Calculated properties

With r²SCAN+rVV10, we obtain for a neutral Mg vacancy (V_Mg) in tetragonal AgMg2GaTe4 (space group I-42m) (Mg-rich) an energy of formation of 3.77 eV.